- surface reaction SiHCl3(ad) → SiCl3(ad) + H(ad) on the Si termination of C54-TiSi2(111) in the presence of 5.9 preadsorbed I atoms per nm², 1.36 nm² surface supercell: r2SCAN+rVV10//rev-vdW-DF2 (remark: the same calculation in rev-vdW-DF2 missed its lab check on clean surfaces' barriers; the layer has a lower arrangement that the search missed; the barrier may be too high, as the path starts above the reactants' lowest state; the surface itself rearranges; the layer rearranges into a higher form than its reference, and a lower one may exist; the clean surface's value is doubtful) energy of the transition state less that on the clean surface, both relative to the gas 1.57 eV
- the reaction N2H4* → NH2NH* + H* on Mo(321) precovered with 3.0 (CH3)3CN per nm², 1.67 nm² cell: RPBE//rev-vdW-DF2 (remark: the layer has a lower arrangement that the search missed; the search may have missed a lower arrangement of the layer; the clean surface's cell may differ in width) energy of the transition state less that on the clean surface, both relative to the gas 0.49 eV
- decomposition of SiH4* to SiH3* + H* on Ru/Si-terminated RuSi(110) in the CsCl structure type, preloaded with 8.2 Cl/nm², 0.97 nm² surface supercell: RPBE//rev-vdW-DF2 (remark: the layer has a lower arrangement that the search missed; the surface itself rearranges; the layer rearranges into a higher form than its reference, and a lower one may exist; the search may have missed a lower arrangement of the layer) energy of the transition state less that on the clean surface, both relative to the gas 1.26 eV
- reaction IrCp(CO)2* → IrCp(CO)* + CO* on Ir(111) precovered with 5.0 O per nm², 1.61 nm² surface supercell: optB88-vdW//rev-vdW-DF2 (remark: the same calculation in rev-vdW-DF2 missed its lab check on clean surfaces' barriers; it binds differently on the clean surface) energy of the transition state less that on the clean surface, both relative to the gas 0.97 eV
- the reaction SiH3Cl* → SiH3* + Cl* on Si-terminated TaSi2(10-12) precovered with 6.5 I per nm², 1.53 nm² cell: optB88-vdW//rev-vdW-DF2 (remark: the same calculation in rev-vdW-DF2 missed its lab check on clean surfaces' barriers; the barrier may be far too high, as the path may not begin at the reactant's lowest pose; the surface itself rearranges; the search may have missed a lower arrangement of the layer; it binds differently on the clean surface) energy of the transition state less that on the clean surface, both relative to the gas 2.07 eV
- the reaction SiH3N(CH3)2* → N(CH3)2* + SiH3* on Si-terminated Mo3Si(110) precovered with 5.9 I per nm², 1.35 nm² cell: RPBE//rev-vdW-DF2 (remark: the layer rearranges into a higher form than its reference, and a lower one may exist; it binds differently on the clean surface) energy of the transition state less that on the clean surface, both relative to the gas 3.24 eV
- the reaction Co(CO)3(NO)* → Co(CO)3* + NO* on Si-terminated CoSi2(111) precovered with 2.7 N(CH3)2 per nm², 1.12 nm² cell: RPBE//rev-vdW-DF2 (remark: the clean surface's value is doubtful; DFT didn't follow the whole path) energy of the transition state less that on the clean surface, both relative to the gas 0.43 eV
- H loss from adsorbed SiH2Cl2 to give SiHCl2* and H* on the Co/Si termination of CoSi(100) in the presence of preadsorbed Si (13.7 atoms nm⁻²), 1.17 nm² surface supercell: optB88-vdW//rev-vdW-DF2 (remark: the same calculation in rev-vdW-DF2 missed its lab check on clean surfaces' barriers; it binds differently on the clean surface) energy of the transition state less that on the clean surface, both relative to the gas 1.30 eV